{"compound": "SrLaCuRuO₆", "space_group": "Pc", "method": "r²SCAN shifted to the HSE06 gap", "calculated E_onset − Eg [eV]": 0.19, "direct optical absorption onset E_onset at 10 μm⁻¹ [eV]": 2.49, "direct contribution to the absorption coefficient at 589 nm [per μm]": 0.00, "ideal PCE at 0.5 μm absorber thickness (direct transitions only) [%]": 12.6}